DFT results

When orthorhombic NbTaCu2S6 (Pmc2_1) is calculated with r²SCAN0, the calculated smallest valence-to-conduction band gap at the same k-point is 1.967 eV.
When tetragonal Al4CuPt (P4/mmm) is calculated with SevenNet-l3i5 (machine-learned potential), the lowest zone-centre optic mode frequency (negative when imaginary) is -67.22 cm-1.
We ran PBEsol on cubic palladium (Fm-3m) and found that its c44 is 78.19 GPa. Experimentally, Pd (Fm-3m) has a C44 of 71.37 GPa (single crystal, 293 K, ultrasonic).
We ran PET-OMat-S (machine-learned potential) on a sheet of MoTe2 (+4% biaxial strain in its plane) and found that its lowest zone-centre optic mode frequency (negative when imaginary) is 110.3 cm-1.